crystal & system & theory & remark & electron affinity [eV] \\
\hline
ordered In$_{0.75}$Ga$_{0.25}$Se & 2D sheet, in-plane uniaxial ε = +4.8%, ⊥ shortest lattice translation & GGA-PBE & - & 4.76 \\
TlGaSSe & 2D sheet & r²SCAN & doubtful & 4.19 \\